DFT results

KNaSmTaO5 [P4/nmm]
functional: DFT-r2SCAN
K 3p electron count per atom (filled states): 6.0
K 3p-band center vs. VBM (occupied states): -12.70 eV
Sm 5d electron count per atom (filled states): 1.2
Sm 5d-band center vs. VBM (occupied states): -2.68 eV
Ta 5d electron count per atom (filled states): 2.5
Ta 5d-band center vs. VBM (occupied states): -3.36 eV

TlCdPuTe3 [Cmcm]
functional: r2SCAN+rVV10
Pu 5f electron count per atom (filled states): 5.4
Pu 5f-band center vs. VBM (occupied states): -0.91 eV
Te 5s electron count per atom (filled states): 1.7
Te 5s-band center vs. VBM (occupied states): -10.89 eV
Te 5p electron count per atom (filled states): 4.5
Te 5p-band center vs. VBM (occupied states): -2.26 eV